Calculated properties

[LAK] Cu6AlSn [P-6m2], on the lattice of Cu6InSn: electronic DOS in a window of about ±0.2 eV centered on the Fermi energy = 0.314 states/eV per atom
[PET-OMat-S (machine-learned potential)] monoclinic KCsGe2H6 [Pm, monoclinic]: E_form = -0.16 eV/atom
[PBEsol] orthorhombic PtNp [Cmcm, orthorhombic], biaxially strained by +3% in the (001) plane, cell otherwise fixed: lowest Γ-point phonon frequency excluding acoustic modes (imaginary reported as negative) = 43.60 cm^-1
[TM] monoclinic Mo3NbTiTa [P2/m, monoclinic]: electronic DOS in a window of about ±0.4 eV centered on the Fermi energy = 0.986 states/eV per atom
[HSE06] orthorhombic ordered Al0.625Ga0.375N [C222, orthorhombic], uniaxial strain ∥ [100]: +0.75%: lattice constant a = 5.844 Å, b-axis lattice constant = 8.186 Å, cell length c = 5.807 Å, volumetric mass density = 5.454 g cm⁻³, average nearest-neighbor distance = 2.022 Å, minimum first-shell distance around Ga = 2.055 Å
[PBEsol] tetragonal GaIr2LaSi [I4mm, tetragonal]: bulk elastic modulus = 149 GPa
[HSE06+D3] tetragonal CO2 (carbon dioxide) [P42/mnm, tetragonal], starting from the P41212 structure (remark: doubtful: two programs disagree under rVV10): lattice constant a = 4.343 Å
[PBEsol] Rh3Ni3Ru2Al8 [P4/mmm]: elastic stiffness c33 = 315.4 GPa, elastic stiffness c44 = 126.1 GPa, Poisson's ratio (Voigt–Reuss–Hill average) = 0.285, polycrystalline P-wave velocity = 6.708 km/s, transverse sound velocity vt of the polycrystalline aggregate = 3.677 km/s, Debye temperature from elastic constants = 523.8 K
[PBEsol] tetragonal SnSb3 [I4/mmm, tetragonal] (remark: doubtful): mean Fermi speed = 8.958 10⁵ m/s
[r2SCAN] rhombohedral BiTiPb2Se6 [R-3, rhombohedral], -3% (0001) biaxial strain: lattice constant a = 7.104 Å, cell length c = 19.08 Å, volumetric mass density = 6.839 g cm⁻³, average nearest-neighbor distance = 2.676 Å, minimum first-shell distance around Ti = 2.560 Å, largest Ti–ligand distance in the first coordination shell = 2.560 Å
[SevenNet-l3i5 (machine-learned potential)] monoclinic Al4Au3ZnMg2Sr2 [Cm, monoclinic] (remark: without LO-TO splitting): highest optical phonon frequency at Γ = 264 cm^-1
[r2SCAN] monoclinic CmS2 [P21/m, monoclinic]: magnetic moment = 0.00 μB per atom